Computed values

fifth intermediate in the aqueous cleavage of the Si-N bond of Si(NH2)2(OH)-NHSiH3 (a cluster model of silicon nitride) by HF, 6 further explicit waters, etchant at 1 mol/L, associative path; at this point: adduct by B3LYP-D4/C-PCM → internuclear distance of the scissile Si–N bond to the leaving group 1.981 angstrom, new Si–F bond length 1.730 angstrom, angle between the newly formed bond and the leaving-group bond 88 °
Si(NH2)(OH)2-N(SiH3)2 + HF reaction in water (Si–N bond breaking, silicon nitride cluster model), 3 additional explicit H₂O, etchant at 1 mol L⁻¹, associative reaction path by ωB97M-V/C-PCM//B3LYP-D4 (remark: this method missed its lab check; in ωB97M-V/SMD it lies below a neighboring minimum, so is no barrier from that side) → G(TS3, H transfer) − G(isolated reactants) at 25 °C 43.3 kJ mol⁻¹
4H-SiC [P63mc], Sc on Si's site next to Sc on Si's site, on the quasi-cubic site of Si and the quasi-cubic site of Si, net spin 0 μB at charge 0 and 1 μB at charge -1, in a metastable form at charge -1 by DD-r2SCAN (remark: the spin is unsure; may be a broken-symmetry spin state) → ε(0/-1) − E_v 0.69 eV, E_c − ε(0/-1) 2.81 eV
aminated m-HfO2(001) with 3.8 bridging NH2/nm² and 3.8 bridging OH/nm², Si atom (bonded to 4 F, and to O of the surface) of intact adsorbed SiF4, at a coverage of 0.95/nm² by HSE06 ΔSCF on r2SCAN+rVV10 geometries (remark: not checked against measurements; the surface is metastable, as it has a lower form) → Si 2p3/2 binding energy shift relative to Si bonded to 4 F in gas-phase SiF4 -3.78 eV
InP [F-43m, #216], ordered substitutional alloy with Mg occupying 1/8 of the In sites, neutral In7MgP8 supercell, space group F-43m, (111)[11-2] shear, all other stress components relaxed by r²SCAN → d(In–P) of the most stretched bond at shear strain γ = 17.5% 2.595 angstrom, d(In–P) of the most stretched bond at shear strain γ = 21% 2.603 angstrom, d(In–P) of the most stretched bond at shear strain γ = 24.5% 2.611 angstrom, d(In–P) of the most stretched bond at shear strain γ = 28% 2.622 angstrom, d(In–P) of the most stretched bond at shear strain γ = 31.5% 2.634 angstrom, d(In–P) of the most stretched bond at shear strain γ = 35% 2.648 angstrom
the aqueous cleavage of the Ge-O bond of GeH(SiH3)2-OH (a cluster model of SiGe) by HF2⁻, 3 further explicit waters, etchant at 1 mol/L, an alternative to the lowest path found, associative path by ωB97M-V/SMD//B3LYP-D4 (remark: this method missed its lab check; rough, as a constrained structure stands in for a saddle) → Δ‡G at 25 °C (greatest increase from the reactants or any preceding local minimum) 53.3 kJ mol⁻¹
orthorhombic Si2CN4 [Aea2, #41], C-site Li by HSE06 (remark: the host's gap may be too narrow) → ε(+3/+2) − E_v 1.31 eV, E_c − ε(+3/+2) 4.48 eV, ε(+2/+1) − E_v 2.11 eV, E_c − ε(+2/+1) 3.67 eV, ε(+1/0) − E_v 3.16 eV, E_c − ε(+1/0) 2.62 eV
the product complex of the gas-phase ligand exchange RuCl4 + Zn(C2H5)2 → Ru(C2H5)Cl3 + Zn(C2H5)Cl, singlet by ωB97X-D3(BJ) → scissile Ru–Cl bond distance 2.47 angstrom, Mayer bond order for the ruthenium–chlorine bond that undergoes cleavage in the reaction 0.56, scissile Zn–C bond distance 4.56 angstrom, Mayer bond order for the zinc–carbon bond that undergoes cleavage in the reaction 0.00, d(Ru–C) for the bond formed by the reaction 2.00 angstrom, ruthenium-carbon bond order from Mayer analysis for the bond that the reaction forms 1.01
monolayer α-In2Se3-type AlInTe3 whose planes run Te, Al, Te, In, Te from the bottom, top-tetrahedral reversed form strained to the lattice of the bottom-tetrahedral polar form by r2SCAN+rVV10 (remark: not checked against measurements) → smallest Al-Te separation for Al atoms having 6 neighbors 2.78 angstrom, d_max(Al–Te) for 6-coordinated Al 2.94 angstrom, smallest In-Te separation for In atoms having 4 neighbors 2.73 angstrom, d_max(In–Te) for 4-coordinated In 2.82 angstrom
Al vacancy near the interface of Al0.5Ga0.5N strained in-plane to the GaN(0001) lattice, 1.6 Å deep on the Al0.5Ga0.5N side of interface 1 with Ga-polar (0001) GaN, 4 N neighbours by HSE06 (remark: one site in one model) → spin-only total magnetic moment of the supercell, charge state -1 2 Bohr magnetons, shortest N-N distance across the vacancy in charge state -1 3.46 angstrom, Hirshfeld spin population of the most spin-polarized atom, N, charge state -1 0.74 Bohr magnetons
cubic Cu [Fm-3m, #225], B atom adsorption on the (100) surface, (9 -1 1) vicinal, unreconstructed, [011] step direction, terrace width 11.4 Å, 1 B/7.6 Å of step, B at step with 2 Cu(foot) + 2 Cu(terrace) neighbours by RPBE on rescaled PBEsol geometries (remark: not checked against measurements) → relative energy ΔE with respect to the most favorable terrace site 0.03 eV
interstitial O near the interface of amorphous HfO2 on amorphous In3GaZn2O8, 4.3 Å into the amorphous In3GaZn2O8 from interface 2, bonded to 1 In + 2 O at charge +2, bonded to 3 In + 1 Zn at charge -2 by HSE06 (remark: one site in one model; its depth differs with its charge) → spin-only total magnetic moment of the supercell, charge state +2 0.00 Bohr magnetons, d_min of the O atom (bond to O, q = +2) 1.411 angstrom, IAO partial charge on O (charge state +2) -0.01 e
amorphous oxide of In and Ga in the atomic ratio 2:1, O atom (bonded to 3 In at 2.04 to 2.05 Å), non-defective cell, melt-quench realization 7 by HSE06 on r2SCAN geometries (remark: such values missed their lab check; a learned potential made the glass) → ¹⁷O quadrupolar coupling constant C_Q 5.72 MHz
SiH3CH3* → SiH2CH3* + H* on I-precovered, Si-terminated tetragonal MoSi2(112) (5.6 I/nm²), surface cell area 1.24 nm² by r2SCAN+rVV10//rev-vdW-DF2 (remark: not checked against measurements; the surface itself rearranges; the layer rearranges into a higher form than its reference, and a lower one may exist; the search may have missed a lower arrangement of the layer) → energy change of the surface reaction, each species adsorbed on its own -0.04 eV
reaction Rh(C2H4)2(acac)* → Rh(CH3C(O)CHC(CH2)O)(C2H4)2* + H* on Rh(111) precovered with 6.4 CH3 per nm², 1.57 nm² cell, acac: acetylacetonate by optB88-vdW//rev-vdW-DF2 (remark: the same calculation in rev-vdW-DF2 missed its lab check on clean surfaces' barriers; the barrier may be too high, as the path starts above the reactants' lowest state; any barrier to entering the layer is left out) → transition-state energy relative to the gas-phase reactant -0.16 eV
gaseous IrH(C2H4)(CH3O)(acac), acac: acetylacetonate by ωB97X-D3(BJ) → net dipole moment 3.76 D
pristine (110) face of RuO2, ordered monolayer of the thiol C12H26S (R-SH → RS* + H*, R = dodecyl, H* on a surface anion), molecular coverage 2.55 nm⁻², 1 per periodic cell by BEEF-vdW on rev-vdW-DF2 geometries (remark: not checked against measurements; r2SCAN+rVV10's magnetism here may be an artefact; without spin, though the layer may be magnetic) → SAM formation energy per molecule vs the unfunctionalized surface and gas-phase precursor (negative if exothermic) -2.53 eV
A-La2O3, La-site Co, total magnetic moment 5 μB for q = +3 and 6 μB for q = +2 by DD-r2SCAN (remark: the same atoms are lower as another defect; may be a broken-symmetry spin state; the spin is unsure; the host also self-traps holes; such values missed their lab check) → vertical hole photoionization energy of the defect in charge state +3 2.24 eV
tetragonal BaTiO3 [P4mm, #99], Ba-site Pt, chemical potentials referenced to the elemental phases by HSE06 (remark: the perfect host is probably unstable at 0 K; a hybrid suits this metal reservoir poorly; not checked against measurements) → formation energy with the Fermi level at midgap 7.05 eV, favored charge state for the Fermi level at the gap center 0.00 e, ΔE_f(q = +5) with the Fermi energy at the VBM 2.29 eV, ΔE_f(q = +1) with the Fermi energy at the VBM 5.74 eV, ΔE_f(q = 0) with the Fermi energy at the VBM 7.05 eV
additional nickel atom in the amorphous SrTiO3 matrix, defect charge 0, energetically preferred site of each cell, arithmetic mean over cells by r2SCAN+rVV10 on r2SCAN geometries (remark: not checked against measurements; a learned potential made the glass) → solution energy with bulk nickel as the reference state 1.52 eV, solution energy relative to a free nickel atom -3.33 eV
reaction Zr(CH3O)(MeCp)2* → Zr(MeCp)2* + CH3O* on Si-terminated ZrSi2(021) (axes c < a < b) by RPBE//rev-vdW-DF2 (remark: this method puts whole depositions too far uphill) → energy change of the surface reaction, each species adsorbed on its own -0.56 eV
amorphous oxide of In and Ga in the atomic ratio 3:1, O atom (bonded to 3 In; 2.65 Å from the defect) at an O vacancy holding two H (charge 0; as two H on metals; the missing O was bonded to 3 In and 1 Ga; nearest metals In at 2.1 Å, Ga at 2.2 Å, In at 2.3 Å, In at 2.4 Å and In at 3.3 Å) by r²SCAN (remark: not checked against measurements; a learned potential made the glass; with the core hole its sign may differ) → ΔE_B(O 1s, initial state) with respect to the pristine-film O average -0.51 eV, initial-state O 1s core-level binding energy shift relative to the same atom in the defect-free structure -0.19 eV
P vacancy near the Al2O3/In-terminated InP(001) interface, 2.0 Å into the InP from interface 1, the upper cation-terminated (001) face of InP against Al2O3, at a site bonded to 4 In, Fermi level at the VBM of InP, against black P by HSE06 (remark: one site in one model; includes a wider rearrangement of the stack; not converged with the cell's size; not checked against measurements) → E_f (q = -1) 3.19 eV
Ga dangling bond (backed by three N) with the Ga replaced by Si, near the interface of SiO2 on the polar faces of Al0.25Ga0.75N, cation-polar (0001) Al0.25Ga0.75N/SiO2 interface #1, site 0.5 Å into Al0.25Ga0.75N by HSE06 (remark: one site in one model; the defect moves or rebonds away from this site) → spin-only total magnetic moment of the supercell, charge state -2 0.00 Bohr magnetons, minimum bond length at the Si atom (Si–N bond), charge state -2 1.814 angstrom, IAO partial charge on Si (charge state -2) 0.72 e